First-principles data

Crystal & Space group & Theory & Mean atomic volume [Å³/atom] \\
\hline
tetragonal Nb3MoRu2 & P4/mmm & TM & 16 \\